First-principles data

orthorhombic PdCs$_{2}$TeSe [Pmc2$_{1}$] was studied in GGA-PBEsol (remark: doubtful: the cell and its end members may not have kept one structure), where its enthalpy of mixing ΔH$_{mix}$ from the Pbam end members Cs$_{2}$PdTe$_{2}$ and Cs$_{2}$PdSe$_{2}$ equals 5.476 meV per atom.